Computed values

HSE06 on r2SCAN geometries run on amorphous oxide with a metal composition of In:Ga:Zn = 2:1:3, O atom (bonded to 1 In, 1 Ga and 2 Zn at 1.87 to 2.34 Å), defect-free, quenched sample 7 (remark: such values missed their lab check; a learned potential made the glass) finished: electric quadrupole coupling constant C_Q of the O-17 nucleus = -1.50 MHz
LAK on r2SCAN geometries run on amorphous In₂O₃ (a-In₂O₃), H on metal at an O vacancy holding two H (charge 0) (remark: such values missed their lab check, which had only other elements; a learned potential made the glass; some sites aren't minima in HSE06; some sites include a lasting rearrangement of the glass) finished: ²H quadrupole coupling e²qQ/h (C_Q), average magnitude over 14 sites = 0.052 MHz, lowest absolute value of C_Q(²H) across 14 sites = 0.021 MHz, maximum magnitude of the ²H quadrupolar coupling constant C_Q over 14 sites = 0.071 MHz, 1σ variation over 14 sites in the unsigned ²H NMR quadrupolar coupling C_Q = 0.012 MHz, mean ²H abs(C_Q), 8 sites bonded to 2 In = 0.057 MHz, mean ²H abs(C_Q), 4 sites bonded to 3 In = 0.041 MHz